First-principles data

[optB88-vdW//r2SCAN+rVV10] Ge(100)-(2×1) with two H per dimer, one on each dimer atom, reaction Ge-H* + SnCl4 → Ge-SnCl3* + HCl, slab cell with a surface area of 1.28 nm² (remark: not checked against measurements): reaction energy (from the separated reactants to the adsorbed products) = -0.98 eV, desorption energy of the gaseous product = 0.24 eV
[optB88-vdW//r2SCAN+rVV10] disordered RuO2 layer on Ru(0001), with 3.8 OH per nm² (a model of ruthenium's native oxide), reaction O-H* + Ru(tmm)(CO)3 → O-Ru(CO)3(tmm·H)* (Ru(tmm)(CO)3 = tricarbonyl(trimethylenemethane)ruthenium) at a full inhibitor layer of pyridine (bound by pyridine → pyridine*; 1.9 per nm²), less one molecule per cell,, slab cell with a surface area of 1.57 nm² (remark: not checked against measurements; its electronic state is in doubt; one patch of a glass that a learned potential made; other bonds change too): reaction energy (from the separated reactants to the adsorbed products) = -1.30 eV
[r2SCAN+rVV10] amorphous SiO2 with 4.1 OH per nm², reaction [C6H5O3P]H* + MoO2Cl2 → [C6H5O3P]MoO2Cl* + HCl at a full inhibitor layer of phenylphosphonic acid (bound by PhPO3H2 + OH* → PC6H6O3* + H2O; 3.4 per nm²), less one molecule per cell,, 1.45 nm² cell (remark: not checked against measurements; a chelated product may be lower; one patch of a glass that a learned potential made; the slab has a lower form): reaction energy (from the separated reactants to the adsorbed products) = -0.55 eV, reaction energy (from the separated reactants to the separated products) = -0.20 eV
[r2SCAN+rVV10] clean (111) surface of iridium, reaction Ru(EtCp)2 → C14H17Ru* + H* (by C-H scission; Ru(EtCp)2 = bis(ethylcyclopentadienyl)ruthenium), slab cell with a surface area of 1.02 nm² (remark: not checked against measurements): reaction energy (from the separated reactants to the adsorbed products, with the surface annealed) = -2.85 eV
[optB88-vdW//r2SCAN+rVV10] bare W(110), reaction MoF6 → MoF5* + F* at a full inhibitor layer of aniline (bound by aniline → C6H6N* + ½ H2; 2.7 per nm²), less one molecule per cell,, 1.48 nm² cell (remark: not checked against measurements): reaction energy (from the separated reactants to the adsorbed products) = -4.35 eV
[ωB97M-V//r2SCAN+rVV10] amorphous HfO2 with 6.7 OH/nm², reaction Hf(NMe2)4 → HfC8H24N4(H)* (in which the surface's O-H bond parts, with what it took from the surface in brackets; Hf(NMe2)4 = tetrakis(dimethylamido)hafnium) at a full inhibitor layer of pinacolborane (bound by HBpin + H* → BC6H12O2* + H2; 3.3 per nm²), slab cell with a surface area of 1.19 nm² (remark: not checked against measurements; one patch of a glass that a learned potential made): reaction energy (from the separated reactants to the adsorbed products) = 0.95 eV
[rev-vdW-DF2//r2SCAN+rVV10] amorphous InGaZnO4 with 6.9 OH per nm², reaction O-H* + Hf(OtBu)4 → O-Hf(OtBu)3* + tBuOH (Hf(OtBu)4 = tetrakis(tert-butoxo)hafnium), 2.33 nm² cell (remark: not checked against measurements; one patch of a glass that a learned potential made; the slab has a lower form): reaction energy (from the separated reactants to the adsorbed products) = -2.12 eV, reaction energy (from the separated reactants to the separated products) = -1.61 eV, desorption energy of the gaseous product = 0.51 eV
[r2SCAN+rVV10] amorphous Al2O3 with 7.2 OH/nm², reaction O-H* + InMe3 → O-InMe2* + CH4 (InMe3 = trimethylindium) at a full inhibitor layer of (dimethylamino)trimethylsilane (bound by SiMe3(NMe2) + H* → SiC3H9* + C2H7N; 2.7 per nm²), slab cell with a surface area of 1.11 nm² (remark: not checked against measurements; one patch of a glass that a learned potential made; the slab has a lower form): reaction energy (from the separated reactants to the adsorbed products) = -2.22 eV
[rev-vdW-DF2//r2SCAN+rVV10] bare TiN(100) surface, reaction MoCl5 → MoCl4* + Cl* at a full inhibitor layer of pentanenitrile (bound by BuCN → C5H8N* + ½ H2; 2.8 per nm²), less one molecule per cell,, slab cell with a surface area of 1.78 nm² (remark: not checked against measurements; its electronic state is in doubt): reaction energy (from the separated reactants to the adsorbed products) = -4.97 eV
[HSE06-D3(BJ)//r2SCAN+rVV10] dimerized Si(100)-(2×1) slab bearing one OH per dimer along one side of the row and one H per dimer along the other, reaction O-H* + Hf(MeCp)2Me(OMe) → O-Hf(MeCp)2(OMe)* + CH4 (Hf(MeCp)2Me(OMe) = methoxo(methyl)bis(methylcyclopentadienyl)hafnium), slab cell with a surface area of 1.18 nm² (remark: not checked against measurements): reaction energy (from the separated reactants to the adsorbed products) = -2.87 eV, reaction energy (from the separated reactants to the separated products) = -2.68 eV, desorption energy of the gaseous product = 0.19 eV
[r2SCAN+rVV10] amorphous WO3 with 4.1 OH per nm² (a model of tungsten's native oxide), carrying the product of O-H* + Mo(MeCp)(CO)2(NO) → O-Mo(CO)2(NO)* + MeCpH, reaction Mo(CO)2(NO)* + H2 → Mo(CO)(NO)(H2)* + CO, slab cell with a surface area of 1.46 nm² (remark: not checked against measurements; one patch of a glass that a learned potential made; the precursor's own reaction is doubtful): reaction energy (from the separated reactants to the adsorbed products) = 1.02 eV, reaction energy (from the separated reactants to the separated products) = 1.23 eV, desorption energy of the gaseous product = 0.20 eV
[optB88-vdW//r2SCAN+rVV10] hydroxylated hexagonal La2O3(0001) (10.0 OH/nm²), reaction O-H* + Ru(EtCp)2 → O-Ru(EtCp)* + EtCpH (Ru(EtCp)2 = bis(ethylcyclopentadienyl)ruthenium), slab cell with a surface area of 1.20 nm² (remark: not checked against measurements; the slab has a lower form; the surface has many forms, and lower ones may exist): reaction energy (from the separated reactants to the adsorbed products) = 0.62 eV, reaction energy (from the separated reactants to the separated products) = 1.41 eV, desorption energy of the gaseous product = 0.79 eV
[r2SCAN+rVV10] Mo native oxide, modeled as a-MoO3 with 4.1 OH/nm², reaction Ru(tmm)(CO)3 → Ru(tmm)(CO)2* + CO (Ru(tmm)(CO)3 = tricarbonyl(trimethylenemethane)ruthenium) at a full inhibitor layer of pyridine (bound by pyridine → C5H4N* + H*; 2.0 per nm²), slab cell with a surface area of 1.46 nm² (remark: not checked against measurements; one patch of a glass that a learned potential made): reaction energy (from the separated reactants to the adsorbed products) = 0.58 eV
[optB88-vdW//r2SCAN+rVV10] clean (110) surface of copper, reaction [C4H9S]* + MoO2Cl2 → Cl* + [C4H9S]MoO2Cl at a full inhibitor layer of butanethiol (bound by BuSH → C4H9S* + ½ H2; 5.6 per nm²), slab cell with a surface area of 1.08 nm² (remark: not checked against measurements): reaction energy (from the separated reactants to the adsorbed products) = -0.31 eV, reaction energy (from the separated reactants to the separated products) = 0.86 eV
[optB88-vdW//r2SCAN+rVV10] bare Ru(0001), reaction Ru(acac)2(CO)2 → Ru(acac)2(CO)* + CO* (Ru(acac)2(CO)2 = bis(acetylacetonato)dicarbonylruthenium) at a full inhibitor layer of acetylacetone (enol) (bound by Hacac → C5H7O2* + ½ H2; 2.5 per nm²), 1.57 nm² cell (remark: not checked against measurements; other bonds change too): reaction energy (from the separated reactants to the adsorbed products) = 0.29 eV
[r2SCAN+rVV10] clean (0001) surface of cobalt, reaction HfCp2Cl2 → Hf(C5H5)2Cl* + Cl* (HfCp2Cl2 = dichlorobis(cyclopentadienyl)hafnium), slab cell with a surface area of 0.84 nm² (remark: not checked against measurements): reaction energy (from the separated reactants to the adsorbed products, with the surface annealed) = -2.00 eV
[rev-vdW-DF2//r2SCAN+rVV10] amorphous TiO2 with 4.1 OH per nm², carrying the product of O-H* + Mo(cht)(CO)3 → O-Mo(CO)3(cht·H)*, reaction Mo(CO)3(cht·H)* + H2 → MoH(CO)3(cht·H)* + H* (with that H on an atom that held the fragment), 1.46 nm² cell (remark: not checked against measurements; one patch of a glass that a learned potential made): reaction energy (from the separated reactants to the adsorbed products) = 0.23 eV
[rev-vdW-DF2//r2SCAN+rVV10] bare c-TaN(100) (distorted), reaction Si(nPr)(OMe)3 → C6H15O3Si* + H* (by C-H scission, on the surface's metal atoms; Si(nPr)(OMe)3 = trimethoxy(propyl)silane), slab cell with a surface area of 1.54 nm² (remark: not checked against measurements; a structure isn't fully relaxed; its electronic state is in doubt; the ideal slab's distortion is peculiar to this cell): reaction energy (from the separated reactants to the adsorbed products) = -2.99 eV
[HSE06-D3(BJ)//r2SCAN+rVV10] wurtzite CoO(0001) with 5.7 bridging OH per nm² (a model of cobalt's native oxide), reaction C3H9OSi* + H* → C3H10OSi at a full inhibitor layer of (dimethylamino)trimethylsilane (bound by SiMe3(NMe2) + H* → SiC3H9* + C2H7N; 2.8 per nm²), 1.40 nm² cell (remark: r2SCAN+rVV10 missed its lab check on layers' densities and losses): reaction energy (to the adsorbed products) = 1.53 eV, reaction energy (to the separated products) = 2.90 eV, desorption energy of the gaseous product = 1.37 eV
[HSE06-D3(BJ)//r2SCAN+rVV10] amorphous Ta2O5 with 4.7 OH per nm², reaction O-H* + Ru(cymene)(chd) → O-Ru(cymene)(chd·H)* (Ru(cymene)(chd) = (1,3-cyclohexadiene)(p-cymene)ruthenium), 1.27 nm² cell (remark: not checked against measurements; one patch of a glass that a learned potential made; other bonds change too; the slab has a lower form): reaction energy (from the separated reactants to the adsorbed products) = -1.24 eV
[HSE06-D3(BJ)//r2SCAN+rVV10] hydroxylated monoclinic ZrO2(-111), with 4.5 bridging OH per nm², carrying the product of Mo(C6H6)2 → Mo(C6H6)* + C6H6, reaction Mo(C6H6)* + H2 → Mo(H2)* + C6H6 (with the co-reactant's H-H bond parted), 1.33 nm² cell (remark: not checked against measurements; the precursor's own reaction is doubtful): reaction energy (from the separated reactants to the separated products) = 2.27 eV, reaction energy (from the separated reactants to the separated products, with the surface annealed) = 1.82 eV
[r2SCAN+rVV10] Si0.5Ge0.5(100), with OH on each dimer's Si and H on its Ge, on alternate sides of the row, reaction O-H* + Ru(tmm)(CO)3 → O-Ru(CO)3(tmm·H)* (Ru(tmm)(CO)3 = tricarbonyl(trimethylenemethane)ruthenium), 1.22 nm² cell (remark: not checked against measurements; one random arrangement of the alloy): reaction energy (from the separated reactants to the adsorbed products) = -0.73 eV
[r2SCAN+rVV10] clean TiSi2(001) with the C54 structure, reaction MoCl5 → MoCl4* + Cl* at a full inhibitor layer of ethanol (bound by EtOH → C2H5O* + H*; 5.1 per nm²), less one molecule per cell,, slab cell with a surface area of 1.57 nm² (remark: not checked against measurements; the inhibitors move aside, over an unknown barrier; the slab has a lower form): reaction energy (from the separated reactants to the adsorbed products) = -3.01 eV
[optB88-vdW//r2SCAN+rVV10] rutile SnO2(110) terminated by 4.7 terminal and 4.7 bridging OH groups per nm², reaction O-H* + HfCp(NMe2)3 → O-Hf(NMe2)3* + CpH (with further changes of bonds; HfCp(NMe2)3 = (cyclopentadienyl)tris(dimethylamido)hafnium), slab cell with a surface area of 1.29 nm² (remark: not checked against measurements; sensitive to the slab's thickness; the gaseous product is hardly bound there): reaction energy (from the separated reactants to the adsorbed products) = -0.21 eV